Within DFT-HSE06, the Ba_Rb defect (next to 3 Cu, 4 K, 4 Rb and 3 Sb) in Rb₃K₂CuSb₂ (R3̄m) (1 in 12) is found to have a calculated largest eigenvalue gap in the neighborhood of the Fermi level of 1.242 eV and a calculated highest occupied to lowest unoccupied eigenvalue gap of 0.000 eV.
Within DFT-r2SCAN, the Ga_Co defect (site 4 of 4) in Co₇Cu (R3̄m) (14.3% Ga) is found to have a unit cell dimension a of 2.537 Å, a lattice parameter c of 49.02 Å, a mean distance between the dopant and its 12 nearest neighbours of 2.564 Å and a ΔV/V (per-atom volumes) of 4.445 %.
A (100)-oriented surface of SrSeO₃ (P2₁/m) (12.6 Å film) was studied in DFT (LDA) (remark: doubtful: it includes the strain energy of another functional's geometry), where its surface formation energy equals 0.72 J/m2.
Within DFT (LDA), YRhAu₂ (I4̄m2) (remark: doubtful: it includes the strain energy of another functional's geometry) is found to have a ΔEf of -0.63 eV/atom.
Within HSE12, the (100) surface of HgZn2Te3 (I-4m2) (8.8 Å film) (remark: doubtful: it includes the strain energy of another functional's geometry) is found to have a surface formation energy of 0.22 J/m2.
A sheet of RuS (P4/nmm) (2 layers) was studied in r2SCAN+rVV10+SOC, where its electronic density of states near the Fermi level (within about 0.2 eV) equals 0.281 states/eV per atom.
Zr5RuCo4 (P4/mmm) was studied in r2SCAN+rVV10, where its electronic density of states near the Fermi level (within about 0.2 eV) equals 0.515 states/eV per atom, its degree of spin polarisation around EF equals 59.25 % and its maximum local spin moment equals 1.484 Bohr magnetons.
Within DFT-HSE06, the Al_Ge defect in YPdZnGe₂ (I4̄m2) (1 in 10) is found to have a ΔE_sub of -0.16 eV.
A (100)-oriented surface of ordered CdS₀.₂Te₀.₈ (I4̄m2) (6.8 Å film) was studied in DFT-r2SCAN, where its surface formation energy equals 0.31 J/m2.
Within DFT-PBEsol, Cd₈AlZn₁₅S₂₄ (P3m1) (remark: doubtful: the moment doesn't fit the electron count, so bands are partly filled on this k-mesh) is found to have a maximum local spin moment of 0.024 Bohr magnetons.
Hf₃Co₂NiSi₃ (P3m1) was studied in BEEF-vdW (remark: doubtful: it includes the strain energy of another functional's geometry), where its ΔEf equals -0.39 eV/atom.
The neutral v_Ca defect (site 2 of 2) in ordered Sr₀.₂Ca₀.₈S (C2/m) (30-atom cell) was studied in BLYP (remark: doubtful: the moment doesn't fit the electron count, so bands are partly filled on this k-mesh), where its total magnetic moment per cell equals 1.214 Bohr magnetons and its maximum local spin moment equals 0.205 Bohr magnetons.
Within DFT-HSE06, a (110)-oriented surface of Mg₂TaN₃ (C2/c) (5.0 Å film) is found to have a surface formation energy of 1.46 J/m2.
ordered Cd₀.₈Zn₀.₂Se₀.₄Te₀.₆ (R3m) was studied in optPBE-vdW (remark: doubtful: it includes the strain energy of another functional's geometry), where its ΔEf equals -0.49 eV/atom.
A neutral Se vacancy in Hg3ZnS2Se2 (Pmm2) (32-atom cell, from the pure elements) was studied in DFT-r2SCAN, where its energy of formation equals 1.48 eV.
Within vdW-DF, the (110) surface of ScAuAgGa (F-43m) (4.6 Å film) (remark: doubtful: it includes the strain energy of another functional's geometry) is found to have a surface formation energy of 0.94 J/m2.